Relaxed structures from a DFT study of Al(dmap)(CH3) adsorbed on Al/Ni-terminated NiAl(110) precovered with 3.2 Al(CH3) per nm²

They can include metastable forms and reference structures, such as a clean host or a free molecule. Learned potentials proposed many of the starting structures, and made any amorphous part.

A slab (Al36C9H24NNi32O), relaxed in rev-vdW-DF2 with the first 32 atoms held:
103
Lattice="9.9787 0 0 -3.3262 9.408 0 0 0 25" pbc="T T F"
Ni 0 0 6
Al 2.495 0 6
Ni 4.989 0 6
Al 7.484 0 6
Al -0.832 2.352 6
Ni 1.663 2.352 6
Al 4.158 2.352 6
Ni 6.652 2.352 6
Ni -1.663 4.704 6
Al 0.832 4.704 6
Ni 3.326 4.704 6
Al 5.821 4.704 6
Al -2.495 7.056 6
Ni 0 7.056 6
Al 2.495 7.056 6
Ni 4.989 7.056 6
Al 0.832 1.176 8.037
Ni 3.326 1.176 8.037
Al 5.821 1.176 8.037
Ni 8.316 1.176 8.037
Ni 0 3.528 8.037
Al 2.495 3.528 8.037
Ni 4.989 3.528 8.037
Al 7.484 3.528 8.037
Al -0.832 5.88 8.037
Ni 1.663 5.88 8.037
Al 4.158 5.88 8.037
Ni 6.653 5.88 8.037
Ni -1.663 8.232 8.037
Al 0.832 8.232 8.037
Ni 3.326 8.232 8.037
Al 5.821 8.232 8.037
Al 9.132 2.356 10.049
Al 0.82 4.707 10.036
Ni 3.329 4.687 10.043
Al 2.502 7.047 10.041
Al -2.497 7.063 10.018
Ni 0.001 7.07 10.037
Ni 4.984 7.062 10.047
Ni 0 0.023 10.081
Al 2.504 0.024 10.078
Al 7.494 0.009 10.074
Ni 1.65 2.341 10.068
Al 4.141 2.317 10.076
Ni 6.654 2.37 10.094
Al 5.82 4.706 10.056
Ni 8.292 4.687 10.09
Ni 1.68 9.404 10.061
Ni 6.679 5.93 11.949
Ni 4.976 3.508 11.994
Ni -0.045 3.555 11.954
Ni 1.659 5.873 12.007
Ni -1.723 8.222 11.985
Ni 3.351 8.163 12.036
Al 5.879 1.123 12.118
Ni 8.354 1.235 12.06
Al 2.443 3.571 12.097
Al 4.22 5.818 12.136
Al -0.817 5.931 12.134
Al 0.832 8.24 12.06
Al 0.784 1.212 12.194
Al 5.811 8.245 12.178
Ni 3.272 1.188 12.27
Al 7.411 3.6 12.394
Al 2.415 7.026 13.917
Al 4.261 2.473 13.971
Al -0.868 9.138 13.966
O 7.608 3.464 14.327
Al 8.485 1.813 14.388
H 0.647 4.155 14.603
H -1.225 5.143 14.738
H 6.395 5.851 14.813
H 6.643 0.226 15.097
H 1.605 2.737 15.057
C 8.01 4.494 15.252
C 0.891 3.481 15.435
C 7.58 0.52 15.596
C 6.843 5.357 15.69
H 4.837 9 15.726
C 4.344 2.656 15.942
N -0.316 2.779 15.918
C 2.405 6.847 15.887
C -0.988 8.594 15.872
H -0.495 7.613 15.966
H 6.073 4.754 16.191
H 1.519 6.292 16.23
H 3.301 6.298 16.223
H -2.038 8.459 16.175
H 5.372 2.47 16.288
H 4.054 3.67 16.259
H 1.356 4.048 16.26
C -1.309 3.772 16.418
H 7.194 6.138 16.383
H 2.407 7.829 16.381
H 3.685 1.938 16.454
H 7.314 0.896 16.6
H 0.805 1.143 16.64
H -0.497 9.275 16.584
C 0.095 1.884 17.023
H 7.9 3.221 16.982
H -0.815 4.485 17.104
H 9.203 1.366 17.437
H 0.589 2.47 17.818

A slab (Al36C9H24NNi32O), relaxed in rev-vdW-DF2 with the first 32 atoms held:
103
Lattice="9.9787 0 0 -3.3262 9.408 0 0 0 25" pbc="T T F"
Ni 0 0 6
Al 2.495 0 6
Ni 4.989 0 6
Al 7.484 0 6
Al -0.832 2.352 6
Ni 1.663 2.352 6
Al 4.158 2.352 6
Ni 6.652 2.352 6
Ni -1.663 4.704 6
Al 0.832 4.704 6
Ni 3.326 4.704 6
Al 5.821 4.704 6
Al -2.495 7.056 6
Ni 0 7.056 6
Al 2.495 7.056 6
Ni 4.989 7.056 6
Al 0.832 1.176 8.037
Ni 3.326 1.176 8.037
Al 5.821 1.176 8.037
Ni 8.316 1.176 8.037
Ni 0 3.528 8.037
Al 2.495 3.528 8.037
Ni 4.989 3.528 8.037
Al 7.484 3.528 8.037
Al -0.832 5.88 8.037
Ni 1.663 5.88 8.037
Al 4.158 5.88 8.037
Ni 6.653 5.88 8.037
Ni -1.663 8.232 8.037
Al 0.832 8.232 8.037
Ni 3.326 8.232 8.037
Al 5.821 8.232 8.037
Ni -1.654 4.696 10.041
Al 0.834 4.718 10.046
Ni 3.328 4.7 10.046
Al 5.822 4.697 10.022
Al 4.164 9.389 10.038
Al 2.512 0.029 10.07
Ni 5 0.005 10.074
Al 4.149 2.335 10.074
Ni 6.649 2.323 10.06
Al 9.139 2.333 10.053
Ni 1.654 2.356 10.057
Al -2.487 7.05 10.054
Ni 0.011 7.074 10.053
Al 2.518 7.063 10.082
Ni 5.014 7.08 10.103
Ni 6.656 9.374 10.081
Ni 6.634 5.834 11.947
Ni 8.289 1.077 12.001
Ni 5.05 3.539 12.006
Ni -0.042 3.562 12.006
Ni -1.627 8.237 11.999
Al 0.77 1.23 12.099
Al 5.842 1.157 12.15
Al 2.506 3.517 12.062
Al 7.494 3.505 12.14
Al -0.879 5.926 12.131
Ni 1.662 5.866 12.052
Al 4.145 5.851 12.134
Al 0.904 8.188 12.119
Ni 3.425 8.286 12.064
Ni 3.354 1.147 12.232
Al 5.949 8.15 12.456
Al 0.859 4.603 13.914
Al 4.191 2.556 13.964
Al -0.975 9.331 13.965
Al 7.666 0.179 14.295
O 5.727 8.336 14.388
H 6.255 5.578 14.575
H 1.873 7.494 14.736
H 8.464 2.559 14.812
H 3.893 6.493 14.946
H 7.639 6.531 15.147
C 8.007 1.78 15.439
C 6.608 6.238 15.385
C 5.724 7.459 15.539
C 2.016 8.015 15.693
H 1.442 8.951 15.683
C 4.266 7.091 15.795
H 7.1 2.216 15.888
C 4.295 2.856 15.922
C 0.76 4.596 15.889
N 3.447 8.332 15.869
C -1.28 9.296 15.923
H 1.041 0.303 16.107
H 4.933 3.728 16.139
H -0.043 5.265 16.242
H 8.716 1.566 16.259
H 3.295 3.046 16.345
H 0.529 3.582 16.253
H 6.615 5.668 16.329
H -1.251 8.278 16.344
H 1.705 4.92 16.352
H 6.108 8.061 16.383
H 2.764 0.509 16.479
H 4.721 1.992 16.457
H 1.653 7.381 16.521
H 4.151 6.498 16.722
C 3.605 8.952 17.208
H 6.355 0.475 17.251
H 4.655 9.186 17.41
H 3.231 8.256 17.98

A slab (Al36C9H24NNi32O), relaxed in rev-vdW-DF2 with the first 32 atoms held:
103
Lattice="9.9787 0 0 -3.3262 9.408 0 0 0 25" pbc="T T F"
Ni 0 0 6
Al 2.495 0 6
Ni 4.989 0 6
Al 7.484 0 6
Al -0.832 2.352 6
Ni 1.663 2.352 6
Al 4.158 2.352 6
Ni 6.652 2.352 6
Ni -1.663 4.704 6
Al 0.832 4.704 6
Ni 3.326 4.704 6
Al 5.821 4.704 6
Al -2.495 7.056 6
Ni 0 7.056 6
Al 2.495 7.056 6
Ni 4.989 7.056 6
Al 0.832 1.176 8.037
Ni 3.326 1.176 8.037
Al 5.821 1.176 8.037
Ni 8.316 1.176 8.037
Ni 0 3.528 8.037
Al 2.495 3.528 8.037
Ni 4.989 3.528 8.037
Al 7.484 3.528 8.037
Al -0.832 5.88 8.037
Ni 1.663 5.88 8.037
Al 4.158 5.88 8.037
Ni 6.653 5.88 8.037
Ni -1.663 8.232 8.037
Al 0.832 8.232 8.037
Ni 3.326 8.232 8.037
Al 5.821 8.232 8.037
Al 0.832 4.712 10.026
Ni 3.333 4.691 10.029
Al 5.814 4.707 10.04
Ni 8.312 4.684 10.045
Al -2.485 7.051 10.05
Al 2.52 0.009 10.083
Ni 5.01 0.004 10.072
Al 7.508 0.006 10.071
Ni 1.646 2.334 10.054
Al 4.141 2.335 10.077
Ni 6.645 2.35 10.056
Al 9.132 2.323 10.058
Ni 0.01 7.071 10.051
Al 2.516 7.065 10.052
Ni 5.013 7.099 10.097
Ni 6.658 9.383 10.087
Ni 4.976 3.548 12.04
Ni -0.044 3.562 11.98
Ni 1.67 5.882 11.95
Ni 6.652 5.881 11.95
Ni -1.631 8.164 12.03
Al 0.86 1.146 12.07
Ni 8.349 1.129 12.114
Al 5.868 1.166 12.11
Al 7.43 3.54 12.136
Al 2.417 3.559 12.082
Al 4.153 5.871 12.094
Al 0.911 8.202 12.143
Ni 3.379 8.251 12.053
Ni 3.387 1.174 12.228
Al -0.823 5.873 12.153
Al 5.929 8.178 12.564
Al -0.626 2.419 13.923
Al 4.134 2.538 13.986
Al -0.938 9.316 13.969
Al 3.738 8.803 14.34
H 6.645 5.538 14.525
H 2.06 6.035 14.522
O 5.488 8.133 14.49
H 4.305 5.736 14.846
H 6.679 1.888 15.034
H -2.192 6.76 15.11
C 6.859 6.232 15.355
C 1.994 6.493 15.521
H 1.129 7.171 15.532
C 6.631 0.917 15.554
C 5.702 7.19 15.571
C 4.417 6.383 15.733
N 3.226 7.265 15.808
C -0.4 2.68 15.869
C 3.927 2.981 15.906
H 5.618 0.831 15.979
H 3.082 3.679 16.024
C -0.966 9.172 15.953
H 0.561 3.189 16.054
H 8.774 3.312 16.279
H 4.835 3.461 16.302
H 7.018 5.642 16.274
H 1.846 5.707 16.284
H -1.37 8.217 16.318
H 1.751 0.575 16.384
H 7.325 0.988 16.408
H -0.397 1.73 16.425
H 0.052 9.282 16.36
H 3.715 2.098 16.523
H 5.898 7.8 16.475
H 4.467 5.732 16.623
C 3.112 7.802 17.186
H 2.234 8.454 17.259
H 4.002 8.382 17.452
H 2.999 6.965 17.897

A slab (Al36C9H24NNi32O), relaxed in rev-vdW-DF2 with the first 32 atoms held:
103
Lattice="9.9787 0 0 -3.3262 9.408 0 0 0 25" pbc="T T F"
Ni 0 0 6
Al 2.495 0 6
Ni 4.989 0 6
Al 7.484 0 6
Al -0.832 2.352 6
Ni 1.663 2.352 6
Al 4.158 2.352 6
Ni 6.652 2.352 6
Ni -1.663 4.704 6
Al 0.832 4.704 6
Ni 3.326 4.704 6
Al 5.821 4.704 6
Al -2.495 7.056 6
Ni 0 7.056 6
Al 2.495 7.056 6
Ni 4.989 7.056 6
Al 0.832 1.176 8.037
Ni 3.326 1.176 8.037
Al 5.821 1.176 8.037
Ni 8.316 1.176 8.037
Ni 0 3.528 8.037
Al 2.495 3.528 8.037
Ni 4.989 3.528 8.037
Al 7.484 3.528 8.037
Al -0.832 5.88 8.037
Ni 1.663 5.88 8.037
Al 4.158 5.88 8.037
Ni 6.653 5.88 8.037
Ni -1.663 8.232 8.037
Al 0.832 8.232 8.037
Ni 3.326 8.232 8.037
Al 5.821 8.232 8.037
Al 4.177 2.348 10.042
Al -0.823 2.354 10.014
Ni -1.652 4.715 10.037
Al 7.471 7.053 10.047
Ni -3.314 9.403 10.042
Al 2.512 0.015 10.055
Ni 6.636 2.315 10.103
Ni 1.69 2.362 10.06
Al 0.848 4.72 10.069
Ni 3.328 4.692 10.074
Al 5.823 4.684 10.08
Al 2.474 7.026 10.073
Ni 4.976 7.04 10.061
Ni -0.007 7.065 10.061
Ni 1.695 9.407 10.081
Al 4.167 9.396 10.061
Ni 8.365 1.219 11.937
Ni 3.413 1.23 12.011
Ni 0.018 3.469 11.993
Ni 3.326 8.171 12.012
Ni -1.707 8.263 12.003
Ni 4.973 3.426 12.061
Al 2.529 3.508 12.149
Al 7.515 3.559 12.09
Al 4.228 5.819 12.136
Al -0.818 5.875 12.068
Ni 6.67 5.897 12.056
Al 0.76 8.268 12.11
Al 5.756 8.274 12.144
Al 0.855 1.174 12.152
Ni 1.692 5.843 12.229
Al 5.935 1.071 12.391
Al -2.389 7.09 13.918
Al 0.643 4.575 13.962
Al 2.502 7.186 13.977
O 5.849 1.305 14.337
H 7.787 2.019 14.331
Al 4.19 2.175 14.297
H 6.744 3.996 14.719
H 2.073 0.779 14.806
H 4.941 5.266 14.91
C 6.962 1.876 15.065
C 2.774 1.345 15.436
C 6.556 3.281 15.538
H 7.861 0.01 15.624
N 5.102 3.373 15.838
C 0.357 4.291 15.905
C 4.681 4.791 15.868
C -2.418 7.207 15.891
C 2.368 7.418 15.939
H 2.181 2.077 16.01
H 3.593 4.841 16.014
C 7.497 0.923 16.119
H -0.139 3.32 16.061
H 1.851 8.372 16.128
H 3.21 0.631 16.158
H -1.523 7.741 16.25
H 6.678 7.775 16.231
H -0.28 5.081 16.333
H 7.149 3.598 16.416
H 7.536 6.218 16.373
H 1.777 6.617 16.405
H 3.346 7.465 16.441
H 1.297 4.276 16.479
H 8.352 1.392 16.634
H 5.18 5.33 16.692
H 6.752 0.633 16.871
H 5.026 1.71 17.167
C 4.816 2.783 17.17
H 3.759 2.932 17.418
H 5.443 3.277 17.933

A slab (Al36C9H24NNi32O), relaxed in rev-vdW-DF2 with the first 32 atoms held:
103
Lattice="9.9787 0 0 -3.3262 9.408 0 0 0 25" pbc="T T F"
Ni 0 0 6
Al 2.495 0 6
Ni 4.989 0 6
Al 7.484 0 6
Al -0.832 2.352 6
Ni 1.663 2.352 6
Al 4.158 2.352 6
Ni 6.652 2.352 6
Ni -1.663 4.704 6
Al 0.832 4.704 6
Ni 3.326 4.704 6
Al 5.821 4.704 6
Al -2.495 7.056 6
Ni 0 7.056 6
Al 2.495 7.056 6
Ni 4.989 7.056 6
Al 0.832 1.176 8.037
Ni 3.326 1.176 8.037
Al 5.821 1.176 8.037
Ni 8.316 1.176 8.037
Ni 0 3.528 8.037
Al 2.495 3.528 8.037
Ni 4.989 3.528 8.037
Al 7.484 3.528 8.037
Al -0.832 5.88 8.037
Ni 1.663 5.88 8.037
Al 4.158 5.88 8.037
Ni 6.653 5.88 8.037
Ni -1.663 8.232 8.037
Al 0.832 8.232 8.037
Ni 3.326 8.232 8.037
Al 5.821 8.232 8.037
Ni 0.02 0.009 10.047
Al 0.847 4.69 10.047
Al 2.502 7.038 10.014
Ni 5.004 7.022 10.037
Al 4.162 9.395 10.045
Ni 4.993 0.007 10.085
Ni 1.699 2.345 10.069
Al 4.193 2.347 10.071
Ni 6.655 2.329 10.078
Al -0.806 2.374 10.058
Ni -1.655 4.718 10.058
Ni 3.355 4.676 10.083
Al 5.832 4.677 10.055
Ni -0.002 7.04 10.062
Al -2.491 7.072 10.076
Al -0.832 9.387 10.072
Ni 8.308 1.187 11.936
Ni 3.329 8.165 11.938
Ni 3.362 1.153 12.014
Ni 1.745 5.845 11.998
Ni 6.626 5.856 12.025
Al 0.783 1.227 12.135
Ni 5.066 3.486 12.1
Al 7.521 3.525 12.127
Ni 0.067 3.578 12.094
Al -0.855 5.892 12.089
Al 0.878 8.147 12.107
Al 5.758 8.275 12.091
Al 2.578 3.468 12.159
Al 4.189 5.852 12.184
Ni -1.682 8.274 12.193
Al 5.857 1.072 12.367
Al 0.861 4.93 13.939
Al 7.347 7.017 13.944
Al 2.579 0.088 13.964
O 5.712 1.152 14.311
Al 5.185 2.939 14.431
H 8.344 2.605 14.691
H 3.009 7.936 14.713
H 7.655 0.599 14.762
H 2.745 3.207 15.149
C 6.659 0.591 15.249
H 8.13 4.28 15.241
C 8.08 3.23 15.555
C 3.7 3.466 15.637
C 2.977 8.57 15.613
H 3.703 4.561 15.779
C 2.644 0.18 15.94
C 0.791 5.301 15.886
C 6.814 7.168 15.851
N 6.713 2.932 16.028
H 5.852 6.654 16.008
H -0.131 5.846 16.149
H 6.656 8.236 16.073
H 1.969 8.514 16.05
H 1.646 5.94 16.158
H 1.736 0.665 16.335
H 3.509 0.764 16.283
H 3.705 8.175 16.34
H 8.813 3.056 16.365
H -0.62 8.582 16.382
C 6.634 1.512 16.457
H 0.847 4.392 16.503
H 3.676 3.002 16.636
H 7.547 6.789 16.58
H 6.434 4.849 16.875
H 5.682 1.377 16.996
H 7.462 1.279 17.155
C 6.427 3.802 17.19
H 5.446 3.56 17.61
H 7.201 3.658 17.966

A slab (Al35C3H9Ni32), relaxed in rev-vdW-DF2 with the first 32 atoms held:
79
Lattice="9.9787 0 0 -3.3262 9.408 0 0 0 25" pbc="T T F"
Ni 0 0 6
Al 2.495 0 6
Ni 4.989 0 6
Al 7.484 0 6
Al -0.832 2.352 6
Ni 1.663 2.352 6
Al 4.158 2.352 6
Ni 6.652 2.352 6
Ni -1.663 4.704 6
Al 0.832 4.704 6
Ni 3.326 4.704 6
Al 5.821 4.704 6
Al -2.495 7.056 6
Ni 0 7.056 6
Al 2.495 7.056 6
Ni 4.989 7.056 6
Al 0.832 1.176 8.037
Ni 3.326 1.176 8.037
Al 5.821 1.176 8.037
Ni 8.316 1.176 8.037
Ni 0 3.528 8.037
Al 2.495 3.528 8.037
Ni 4.989 3.528 8.037
Al 7.484 3.528 8.037
Al -0.832 5.88 8.037
Ni 1.663 5.88 8.037
Al 4.158 5.88 8.037
Ni 6.653 5.88 8.037
Ni -1.663 8.232 8.037
Al 0.832 8.232 8.037
Ni 3.326 8.232 8.037
Al 5.821 8.232 8.037
Ni 6.632 2.347 10.047
Ni -1.664 4.712 10.05
Al 2.501 7.048 10.045
Al 7.483 7.054 10.048
Ni -3.315 9.404 10.048
Al 2.501 0.029 10.084
Al 4.141 2.327 10.087
Ni 1.666 2.358 10.059
Al 9.138 2.355 10.056
Al 0.828 4.715 10.056
Ni 3.334 4.692 10.055
Al 5.831 4.701 10.055
Ni 0.001 7.073 10.051
Ni 4.989 7.052 10.053
Ni 1.668 9.399 10.056
Al 4.165 9.403 10.054
Ni 8.312 1.175 11.977
Ni 5.015 3.5 12.021
Ni -0.046 3.559 11.979
Ni 1.679 5.904 12.032
Ni 6.688 5.88 11.98
Ni -1.706 8.235 12.014
Ni 3.36 8.18 12.031
Al 5.866 1.115 12.136
Al 0.769 1.226 12.144
Al 2.43 3.582 12.135
Al 4.225 5.816 12.139
Al 0.821 8.252 12.074
Al 7.474 3.517 12.18
Al -0.818 5.915 12.186
Al 5.825 8.231 12.193
Ni 3.288 1.222 12.259
Al 2.454 7.09 13.941
Al 4.246 2.506 14.003
Al -0.903 9.237 13.991
C 4.394 2.74 15.947
C 2.494 7.065 15.902
C -1.065 9.017 15.937
H 4.913 3.682 16.184
H -1.459 8.019 16.178
H 3.309 6.417 16.262
H 1.548 6.681 16.314
H 2.663 8.075 16.308
H 1.566 0.357 16.351
H 4.967 1.916 16.4
H 3.402 2.762 16.424
H -0.097 9.139 16.446
